Simulation summary

With PBEsol on r²SCAN geometries, we obtain for gallium diffusion by exchange with a vacancy in cubic AlOs (space group Pm-3m, cubic) (occupying the Os lattice site, associated with a missing Os atom) (remark: not checked against measurements) a solute-vacancy binding energy (positive if they attract) of 0.28 eV.
With GGA-PBEsol, we obtain for the band of the N-H stretch of weakly hydrogen-bonded NH bonded to two Si (one mode per cell) at the reacting site after the step N-H* + SiHCl3 → N-SiHCl2* + HCl on (0001)-oriented β-Si₃N₄ with 6.0 NH₂ and 6.0 NH surface species per nm² (in-plane cell area of 1.5 nm²) (remark: not checked against measurements; the product may have lower forms) an infrared intensity (per cell, field normal to the surface) of 19 km/mol.
Calculations on an O atom (in C2F3O2; bonded to C, and to Sn of the surface) of the adsorbed product of the step OH* + CF3COOH → O2CCF3* + H2O on rutile SnO₂(110) bearing terminal and bridging OH at 4.7 and 4.7 nm⁻² respectively (adsorbate coverage of 0.78 per nm²) with r²SCAN ΔSCF on r²SCAN+rVV10 geometries (remark: not checked against measurements; the product may have lower forms) yield a core-level O 1s binding-energy shift (relative to O bonded to C in gaseous CF3COOH) of -1.87 eV, an initial-state part of the O 1s shift (relative to O bonded to C in gaseous CF3COOH) of 0.02 eV and a final-state (screening) part of the O 1s shift (relative to O bonded to C in gaseous CF3COOH) of -1.89 eV.
With r²SCAN+rVV10, we obtain for a shorted capacitor of polar (Pca21) ZrO2 (001) between Mo(110) electrodes (8 cation planes thick, bcc Mo strained to fit the film, abrupt single-domain model, polarization counted from cubic fluorite, with 1/2 O added for each outermost cation at its top interface, polarized toward the top interface, at the interface that the polarization points toward) (remark: not checked against measurements) an areal density of contacts from the film's O to the electrode's Mo of 20.0 per nm², a shortest length of contacts from the film's O to the electrode's Mo of 2.09 Å, a mean length of contacts from the film's O to the electrode's Mo of 2.19 Å, an areal density of contacts from the film's Zr to the electrode's Mo of 25.0 per nm², a shortest length of contacts from the film's Zr to the electrode's Mo of 2.92 Å and a mean length of contacts from the film's Zr to the electrode's Mo of 3.29 Å.
Calculations on a slab model of the orthorhombic Pca21 ZrO₂ (001) surface (free-standing, 8 cation layers) (polar along c, 1×2 lateral cell, O²⁻ excess on the positive face and equal deficit on the negative face, each 1 per 53 Å²) with r²SCAN+rVV10 (remark: not checked against measurements) yield a surface stress along the cell's 5.06 Å edge (positive if tensile) of 0.23 N/m, a surface stress perpendicular to the cell's 5.06 Å edge (positive if tensile) of 1.75 N/m and a magnitude of the shear surface stress along the cell's 5.06 Å edge of 0.51 N/m.
Calculations on chd adsorbed on Rh(111) precovered with 2.5 Me-amd per nm² (1.57 nm² cell, Me-amd: N,N'-dimethylacetamidinate, chd: 1,3-cyclohexadiene) with r²SCAN+rVV10//rev-vdW-DF2 (remark: the same calculation in rev-vdW-DF2 missed its lab check on clean surfaces; the slab's lower magnetic state isn't used; the clean surface's cell may differ in width) yield a change in adsorption energy from the clean surface (positive if weaker) of 0.56 eV.
Calculations on Ni substituting for Ru at the Σ7 (321)[-111] symmetric tilt grain boundary in CsCl-type RuAl (substituting for Ru 2.1 Å from the boundary plane, one solute atom per 1.00 nm²) with r²SCAN (remark: not checked against measurements) yield a segregation energy from a substitutional site in bulk RuAl (negative if bound) of -0.14 eV.
Calculations on bond cleavage in Ta(CH₃)₂(NH₂)Cl₂* yielding Ta(CH₃)₂(NH)Cl₂* + H* on ε-TaN(10-11) terminated by N atoms with RPBE//rev-vdW-DF2 (remark: this method puts whole depositions too far uphill; a bond is so stretched that an adsorbate may be little more than its pieces) yield a reaction energy (each species adsorbed separately) of -1.01 eV.
With r²SCAN+rVV10, we obtain for a gain peak (mostly the bend of OH bonded to Al and In) in the infrared difference spectrum (after less before, reacting groups only, field normal to the surface, 20 cm-1 line width) of the step O-AlCl2* + H2O → O-AlCl(OH)* + HCl (earlier: AlCl3 monomer binds at O-H and loses Cl as HCl) on InGaZnO₄ (amorphous, surface OH: 6.9 nm⁻²) (in-plane cell area of 1.2 nm²) (remark: not checked against measurements; one small patch, and a learned potential made the glass; noisy force constants; the product may have lower forms) an infrared intensity gained (per cell, as that of one line of the same height) of 6.1 km/mol.
With rev-vdW-DF2, we obtain for the reaction 12/13 ZrAl3(s) + AlH3(N(CH3)3)(g) → 9/13 Al4C3(s) + AlN(s) + 12/13 ZrC(s) + 6 H2(g) (remark: this method missed its lab check, putting depositions too far uphill) an electronic reaction energy of -2.70 eV, a reaction free energy with each gas at 1 bar (200 °C) of -6.27 eV, a reaction free energy with each gas at 1 bar (300 °C) of -6.79 eV and a reaction free energy with each gas at 1 bar (400 °C) of -7.33 eV.
With r²SCAN, we obtain for an As dangling bond (backed by one As, one Ga and one In) near the interface of Al2O3 on As-terminated In0.5Ga0.5As(001) (1.4 Å into the In0.5Ga0.5As from interface 2, the lower As-terminated (001) face of In0.5Ga0.5As against Al2O3, total charge 0, reaction: among the atoms of As-H + HCl, a step that breaks As-H, As-H and Ga-As and forms As-As and H-H) (remark: one path at one site in one model; not checked against measurements) an energy of the initial state relative to the neutral passivated site alone and HCl in the gas of -0.79 eV and an energy of the final state relative to the neutral passivated site alone and HCl in the gas of 0.21 eV.
Calculations on Au_i in amorphous La₂O₃ (charge state q = -1, electron chemical potential at midgap, average over the cells' most stable sites) with r²SCAN+rVV10 on r²SCAN geometries (remark: not checked against measurements; a learned potential made the glass; the glass settled further in some cells) yield a solution energy (against bulk Au) of 1.13 eV and a solution energy (against a free Au atom) of -2.69 eV.